| Crystal | Symmetry | Theory | K0 [GPa] |
|---|---|---|---|
| PbTe2 | I4/mcm | r2SCAN+rVV10 | 44 |
| Al15Mg2Ca2 | R-3m | r2SCAN | 68 |
| Pd2MgCaSi2 | P-3m1 | r2SCAN | 87 |
| Tl3Sm | Pm-3m | r2SCAN | 55 |
| In2Ni8Se | P4/mmm | r2SCAN | 169 |
| BaGa2As2 | P21/c | r2SCAN+rVV10 | 45 |
| Ga4InAg3La2 | P-4m2 | r2SCAN | 79 |
| Ta2Li8O9 | P-1 | r2SCAN | 108 |
| BeZn3S4 | I-42m | r2SCAN | 83 |
| Zn5Mn2 | C2/c | r2SCAN | 91 |
| CrMgB4 | I-4m2 | r2SCAN | 198 |
| YPtSn | Pnma | r2SCAN | 119 |